Computed values

Q: What does PBEsol on r²SCAN+rVV10 geometries give for a free-standing (110) film of 6 cation layers cut from rutile (P42/mnm) TiO2 (2×1 cell, bare, doped with 1 Ce for Ti per 38 Å² cell, dopants in the outermost cation layer) (remark: not checked against measurements)?
A: The solution energy (taking up fluorite CeO2 and giving off rutile TiO2) is 1.290 eV per Ce and the Δ(E_vac,near − E_vac,far) on doping (faces near to and far from the dopants) is -1.66 eV.

Task: estimate the LDA on r²SCAN+rVV10 geometries result for a freestanding HfO2 membrane with (100) faces and 6 cation layers, derived from the polar oIII polymorph (Pca2_1) (P along c, 1×2 supercell, clean faces, 1 Ce_Hf per 51 Å² cell, dopants in the subsurface cation layer) (remark: not checked against measurements).
Answer: doping energy per Ce atom, fluorite CeO2 source and m-HfO2 sink 0.459 eV per Ce and Δ(E_vac,near − E_vac,far) on doping (faces near to and far from the dopants) -0.10 eV